First-principles data

trigonal F6 Ga1 In1 V1 [P312, #149], T = 300 K / r²SCAN+U / median speed (heat carriers along the best direction): 1.3 km/s / median lifetime (heat carriers along the best direction): 1.2 ps
triclinic scandium thiophosphate [P-1, #2], T = 300 K / r²SCAN+rVV10 / median speed (heat carriers along the best direction): 2.5 km/s / median lifetime (heat carriers along the best direction): 11 ps
rhombohedral B2 Mg1 O6 Pt1 [R-3, #148], T = 300 K / r²SCAN / median speed (heat carriers along the best direction): 3.0 km/s / median lifetime (heat carriers along the best direction): 24 ps
InSb-IV [Cmcm], at 300 K / r²SCAN+rVV10 / median speed (heat carriers along the best direction): 1.9 km/s / median lifetime (heat carriers along the best direction): 2.9 ps
LiInSi2O6 [C2/c], at 600 K / r²SCAN / median speed (heat carriers along the best direction): 2.9 km/s / median lifetime (heat carriers along the best direction): 2.0 ps
α-zirconium oxyphosphate [C2/m, #12], T = 600 K / r²SCAN / median speed (heat carriers along the worst direction): 2.0 km/s / median lifetime (heat carriers along the worst direction): 5.2 ps
trigonal In1 Se3 Y1 [P3m1, #156], T = 600 K / r²SCAN+rVV10 / median speed (heat carriers along the worst direction): 1.1 km/s / median lifetime (heat carriers along the worst direction): 22 ps
hexagonal ordered W0.75Mo0.25S2 [P-6m2, #187], T = 300 K / r²SCAN+rVV10 / median speed (heat carriers along the worst direction): 1.5 km/s / median lifetime (heat carriers along the worst direction): 230 ps
orthorhombic gold difluoride [Immm, #71], T = 300 K / r²SCAN+rVV10 / median speed (heat carriers along the worst direction): 0.94 km/s / median lifetime (heat carriers along the worst direction): 8.8 ps
CaSnIrO6 [P-31c], at 600 K / r²SCAN / median speed (heat carriers along the best direction): 2.1 km/s / median lifetime (heat carriers along the best direction): 5.5 ps
orthorhombic Mn1 S5 Sr2 Zr1 [Cmc2_1, #36], T = 600 K / r²SCAN / median speed (heat carriers along the worst direction): 1.6 km/s / median lifetime (heat carriers along the worst direction): 5.4 ps
monoclinic Ge1 K1 S4 Tb1 [P2_1, #4], T = 300 K / r²SCAN+rVV10 / median speed (heat carriers along the best direction): 1.8 km/s / median lifetime (heat carriers along the best direction): 8.2 ps
Ge2B2O5 [P1], at 300 K / r²SCAN / median speed (heat carriers along the worst direction): 1.7 km/s / median lifetime (heat carriers along the worst direction): 16 ps
orthorhombic Cd1 Cs1 Dy1 Te3 [Cmcm, #63], T = 300 K / r²SCAN+rVV10 / median speed (heat carriers along the best direction): 1.1 km/s / median lifetime (heat carriers along the best direction): 12 ps
monoclinic As3 Ge2 Sn1 [C2/m, #12], T = 600 K / r²SCAN+rVV10 / median speed (heat carriers along the worst direction): 0.96 km/s / median lifetime (heat carriers along the worst direction): 32 ps
KCuPO4 [Cmce], at 300 K / r²SCAN / median speed (heat carriers along the worst direction): 1.9 km/s / median lifetime (heat carriers along the worst direction): 13 ps